Computed values

1. trigonal Co2N [P-31m]: MACE-MPA-0 (machine-learned potential) relative energy vs. the Pnnm polymorph 28.25 meV/atom
2. tetragonal Nb2VW [P4/mmm]: r2SCAN lowest Γ-point phonon frequency excluding acoustic modes (imaginary reported as negative) 123.6 cm⁻¹